Q: What does DFT-PBEsol give for a CsCl-type CaCd(110) slab (16.0 Å film)?
A: The work function is 3.2 eV.